Calculated properties

Crystal  Symmetry  Theory  Remark  Mean Mn-site bond distance (CN = 6) [Å]
Cr3Mn3Bi2  P-6m2  DFT (PBE)  doubtful  2.560
manganese metavanadate  C2/m  DFT (PBEsol)  -  2.087